First-principles data

C12H12O2 (P21/c, No. 14)
functional: r2SCAN+SOC
r2SCAN gap with the coupling: 2.81 eV

Sc-Pt-In compound Sc2Pt3In2 (C2/m, No. 12)
functional: r²SCAN
interband ε2 (3 eV): 12
interband ε2 (5 eV): 11

Ca-Zn-Al compound Ca2ZnAl (P4/mmm, No. 123)
functional: r²SCAN
colour CIELAB (L*): 79
colour CIELAB (a*): -8
colour CIELAB (b*): -4
colour CIELAB (C*): 9

HgCu2GeTeSe3 (Cm, No. 8)
functional: r2SCAN+rVV10
sunlight absorbed by an opaque piece: 66 %
daylight through a 10 nm film: 50 %
width of hyperbolic range: 0.00 eV
mean interband ε2 from 800 to 2500 nm: 6.7

MgNiF6 (R-3)
functional: HSE06
calculated least direct gap: 4.17 eV
calculated band gap with spin-orbit coupling: 4.17 eV

ordered Zr0.25Ti0.75 (Pmmn, No. 59)
functional: r²SCAN
reflectance (450 nm): 59 %
reflectance (550 nm): 60 %
reflectance (633 nm): 61 %
reflectance (650 nm): 61 %

La2Pd2SbAs (P-6m2)
functional: r²SCAN
remark: metallic, and in good metals electrons carry most of the heat
bulk over shear modulus: 2.57
longitudinal sound speed: 4.15 km/s
transverse sound speed: 2.10 km/s
mean sound speed: 2.35 km/s
Debye temperature: 243 K
minimum lattice thermal conductivity: 0.56 W/(m K)

La-Pd-Sn-Bi compound LaPd2SnBi (P4/nmm, No. 129)
functional: r²SCAN
nearest neighbours (Pd–Sn): 2.67 Å
nearest neighbours (Pd–Bi): 2.68 Å
nearest neighbours (La–Bi): 3.51 Å

La-Co-Ru-Pt compound La8CoRuPt2 (P2/m, No. 10)
functional: r²SCAN
net magnetic moment: 0.00 μB/atom

AcBO3 (Pnma, No. 62)
functional: r2SCAN shifted to the HSE06 gap
refractive index at 589 nm (along a): 1.78
refractive index at 589 nm (along b): 1.84
refractive index at 589 nm (along c): 1.84

Mg3In2Sn6 (P-1)
functional: r²SCAN
plasma frequency: 5.83 eV
rms Fermi velocity: 8.79 ×10⁵ m/s
resistivity times mean free path: 13.5 ×10⁻¹⁶ Ω m²
lowest plasma frequency: 5.07 eV
highest plasma frequency: 6.38 eV
resistivity times mean free path along best axis: 11.6 ×10⁻¹⁶ Ω m²

Ba-Au-Sn compound Ba2AuSn (P4/mmm, No. 123)
functional: r²SCAN
formation energy: -0.74 eV/atom

C11H16O2S5 (P21, No. 4)
functional: r2SCAN+SOC
valence spin splitting: 6 meV
conduction spin splitting: 0.00 meV

Zn2GeSe4 (I-42m, No. 121)
functional: GW (G₀W₀@r2SCAN)
calculated least direct gap: 2.87 eV
quasiparticle weight at valence top: 0.77
quasiparticle weight at conduction bottom: 0.79
calculated band gap with spin-orbit coupling: 2.76 eV
calculated least direct gap with spin-orbit coupling: 2.76 eV

vanadium(III) orthophosphate (Pnma, No. 62)
functional: r2SCAN+U
shear modulus: 55.0 GPa
Young's modulus: 129 GPa
Poisson ratio: 0.17
density: 3.46 g/cm³
hydrostatic bulk modulus: 64.4 GPa
universal anisotropy index: 0.36

SrInIrO6 (P-31c), 193Ir Mössbauer spectrum
functional: r²SCAN
isomer shift against Ir metal (Ir): 1.63 mm/s

V12P7 (vanadium phosphide) (P-6, No. 174)
functional: r²SCAN
absorption of a small sphere in water (400 to 700 nm): 14 μm²/μm³
absorption of a small sphere in water (700 to 1350 nm): 3.6 μm²/μm³

FePdPt2O6 (iron palladium platinum oxide) (Cmmm, No. 65)
functional: r2SCAN+U
electron density of states mass: 3.9 m_e
effective density of conduction states at 300 K: 2e+20 per cm³
distance to the next conduction band of its spin: 0.25 eV
hole mass: 1.4 m_e
hole density of states mass: 3.9 m_e
effective density of valence states at 300 K: 2e+20 per cm³

BiGa2AlSe6 (bismuth gallium aluminum selenide) (C2/c, No. 15)
functional: r2SCAN shifted to the HSE06 gap+SOC
calculated onset above band gap: 0.09 eV
onset of direct absorption at 10 per μm: 2.27 eV
direct absorption at 589 nm: 4.1 per μm
efficiency of an ideal solar cell 0.5 μm thick by direct absorption: 20.9 %

Tl2MnNp2Se6 (thallium manganese neptunium selenide) (C2/m, No. 12)
functional: HSE06
calculated band gap: 1.59 eV

Sc2Y2Si2N (I4/mmm, No. 139)
functional: r²SCAN
magnetisation: 0.073 T
spin polarisation at Fermi level: 62 %

MnNbP2O8 (P21/m, No. 11)
functional: r2SCAN+U
mean Bader charge (Mn): 1.62 e
mean Bader charge (Nb): 2.58 e
mean Bader charge (P): 3.87 e
mean Bader charge (O): -1.49 e

Ti-Co-Cu compound Ti3Co2Cu (P4/mmm, No. 123)
functional: r²SCAN
magnetisation: 0.14 T
spin polarisation at Fermi level: 39 %

C9H25NOPbSi2 (P-1, No. 2)
functional: r2SCAN+rVV10
mean Bader basin volume (N): 19.4 Å³
mean Bader basin volume (H): 7.4 Å³
mean Bader basin volume (Pb): 27.5 Å³
mean Bader basin volume (Si): 4.1 Å³
mean Bader basin volume (C): 12.3 Å³
mean Bader basin volume (O): 13.4 Å³